First-principles data

KLiFe2O4 (R3) by r²SCAN => net spin moment 0.00 μ_B/atom
potassium zinc phosphide (KZnP) (P6_3/mmc) by derived from G0W0 with the Wannier-Mott model (from r²SCAN) => calculated absolute deviation of the optical gap from 3.1 eV 1.25 eV
SrPa2O6 (C2/c) by HSE06 => calculated E_g 4.68 eV
NiSi(OH)6 (R3) by r²SCAN+U+rVV10 => density 3.30 g/cm^3, decomposition energy ΔE_d (compound minus competing phases) 38 meV/atom